When Sn2S3Se (P3m1) (+3% biaxial strain in the (11-20) plane) is calculated with GW (G0W0 from PBE), the computed bandgap energy is 1.1 eV.
When cubic caesium calcium chloride is calculated with DFT (PBE), the computed bandgap energy is 5.3 eV.